First-principles data

[r2SCAN meta-GGA] B4LuTi (P6/mmm, no. 191): density = 7.58 g cm⁻³, signed distance to the hull of all other phases (positive above) = 15 meV atom⁻¹, cohesive energy = 6.56 eV atom⁻¹, total DOS at the Fermi energy = 0.22 per eV per atom
[r2SCAN meta-GGA] Pd2S5Sb2 (P-3m1, no. 164): density = 5.50 g cm⁻³, signed distance to the hull of all other phases (positive above) = 176 meV atom⁻¹, cohesive energy = 3.32 eV atom⁻¹, total DOS at the Fermi energy = 0.44 per eV per atom
[r2SCAN meta-GGA] O6SnSr4 (R-3c, no. 167): density = 5.51 g cm⁻³, signed distance to the hull of all other phases (positive above) = 25 meV atom⁻¹, cohesive energy = 5.24 eV atom⁻¹
[r2SCAN meta-GGA] Ba2Cu2Se (R-3m, no. 166): density = 5.43 g cm⁻³, signed distance to the hull of all other phases (positive above) = 93 meV atom⁻¹, cohesive energy = 3.76 eV atom⁻¹, total DOS at the Fermi energy = 0.35 per eV per atom
[r2SCAN meta-GGA] AgI2PSr2 (P63/mmc, no. 194): density = 4.59 g cm⁻³, signed distance to the hull of all other phases (positive above) = 30 meV atom⁻¹, cohesive energy = 3.46 eV atom⁻¹
[DFT (PBEsol)] Ca5Cu6Si6Y7 (P-3m1, no. 164): density = 3.93 g cm⁻³, total DOS at the Fermi energy = 0.81 per eV per atom
[r2SCAN meta-GGA] Li4Zn2(CN2)2C (I-4m2): density = 2.72 g cm⁻³, signed distance to the hull of all other phases (positive above) = 203 meV atom⁻¹, cohesive energy = 4.33 eV atom⁻¹
[r2SCAN meta-GGA] Ca6NP3 (R3, no. 146): density = 2.29 g cm⁻³, cohesive energy = 3.94 eV atom⁻¹
[r²SCAN+D4] zinc-blende CdSe: density = 5.57 g cm⁻³, signed distance to the hull of all other phases (positive above) = -395 meV atom⁻¹ [observed: density 5.674 g/cm³ (sphalerite)]
[r2SCAN meta-GGA] C2H (P-3m1, no. 164): density = 2.14 g cm⁻³, signed distance to the hull of all other phases (positive above) = 72 meV atom⁻¹, cohesive energy = 5.89 eV atom⁻¹
[r2SCAN meta-GGA] AcRaTl2 (P4/mmm, no. 123): density = 9.27 g cm⁻³, cohesive energy = 2.74 eV atom⁻¹, total DOS at the Fermi energy = 0.74 per eV per atom
[r2SCAN meta-GGA] Br2CsH (P4/mmm, no. 123): density = 3.19 g cm⁻³, cohesive energy = 2.58 eV atom⁻¹
[r²SCAN+U] Co2O4Zn (Fd-3m, no. 227): density = 6.25 g cm⁻³, signed distance to the hull of all other phases (positive above) = -47 meV atom⁻¹
[r2SCAN meta-GGA] Cs4CdC16 (P-3m1): density = 2.68 g cm⁻³, signed distance to the hull of all other phases (positive above) = 46 meV atom⁻¹, total DOS at the Fermi energy = 0.23 per eV per atom
[r2SCAN meta-GGA] AgLi2Sb (F-43m, no. 216): density = 5.58 g cm⁻³, signed distance to the hull of all other phases (positive above) = -7 meV atom⁻¹, cohesive energy = 2.64 eV atom⁻¹
[r²SCAN+D4] BiCuSeCl2 (Cmcm): density = 6.14 g cm⁻³, signed distance to the hull of all other phases (positive above) = 40 meV atom⁻¹